{"formula": "initially bare (10-10)-oriented AlN after a surface uptake of 2.2 × 10¹⁴ HF/cm²", "case": "0.93 nm² cell", "xc": "r2SCAN+rVV10", "remark": "from a provisional projection", "F-Al ICOHP (avg.), added F attached to 1 Al [eV]": -7.56, "avg. F-Al bond order from ICOBI, added F on 1 Al": 0.60}
{"formula": "initially clean α-Al2O3(0001) slab in which 7.3 oxygen atoms per nm² have each been exchanged for 2 F", "case": "1.37 nm² cell", "xc": "r2SCAN+rVV10", "remark": "a rebuilt layer, which a real surface needn't reach; from a provisional projection", "F-Al ICOHP (avg.), added F attached to 2 Al [eV]": -5.20, "avg. F-Al bond order from ICOBI, added F on 2 Al": 0.37}